Computed values

YRbS2 (R-3m, No. 166) was studied in r²SCAN, where its density equals 3.61 g/cm³, its energy above competing phases equals -200 meV/atom and its cohesive energy equals 4.85 eV/atom.

Within r2SCAN+U, Fe5Li4Rb10O20 (Cmc2_1, No. 36) is found to have a density of 3.76 g/cm³ and an energy above competing phases of 39 meV/atom.

Within r²SCAN, Rh2CaP2 (I4/mmm, No. 139) is found to have a density of 6.57 g/cm³, an energy above competing phases of 32 meV/atom, a cohesive energy of 5.01 eV/atom and a states at Fermi level of 0.63 per eV per atom.

Within r2SCAN+U, Co5Li3O10 (C2/m, No. 12) is found to have a density of 4.86 g/cm³ and an energy above competing phases of 38 meV/atom.